Compound & Case & Theory & Remark & Areal density of Al(film)–Si(electrode) contacts [per nm²] & Shortest Al(film)–Si(electrode) distance [angstrom] & Average Al(film)–Si(electrode) bond length [angstrom] & Areal density of Al(film)–Mo(electrode) contacts [per nm²] & Shortest Al(film)–Mo(electrode) distance [angstrom] & Average Al(film)–Mo(electrode) bond length [angstrom] \\
\hline
wurtzite Al$_{0.86}$Sc$_{0.14}$N(0001) thin film sandwiched between MoSi$_2$(110) electrodes under short-circuit conditions & 8 cation planes thick, ordered alloy with zigzag chains of the rarer cation, tetragonal MoSi2 strained to fit the film, abrupt single-domain model, at the interface that the polarization points toward & r2SCAN+rVV10 & not checked against measurements; the electrode is strained by up to 7.5%; an electrode reconstructed & 6.6 & 2.54 & 2.66 & 6.6 & 2.69 & 2.92 \\